Calculated properties

the reaction RuCl* → Ru* + Cl* on Ru(0001) by rev-vdW-DF2 -> Ru-Cl distance in the transition state (breaking bond) 2.69 Å, magnitude of the transition state's imaginary frequency (rigid slab) 46 cm-1, net Bader charge on the adsorbate in the transition state -0.40 e, zero-point correction to the forward barrier -0.01 eV
the reaction RuCl2(CO)3* → RuCl(CO)3* + Cl* on Ru/Si-terminated CsCl-type RuSi(110) by rev-vdW-DF2 -> Ru-Cl distance in the transition state (breaking bond) 3.28 Å, magnitude of the transition state's imaginary frequency (rigid slab) 64 cm-1, net Bader charge on the adsorbate in the transition state -1.16 e, zero-point correction to the forward barrier -0.02 eV
the reaction RuCl2(CO)3* + Al* → RuCl(CO)3* + AlCl* on Al-terminated RuAl(100) by rev-vdW-DF2 -> Ru-Cl distance in the transition state (breaking bond) 2.67 Å, Cl-Al distance in the transition state (forming bond) 4.03 Å, magnitude of the transition state's imaginary frequency (rigid slab) 45 cm-1, net Bader charge on the adsorbate in the transition state -2.74 e, zero-point correction to the forward barrier -0.05 eV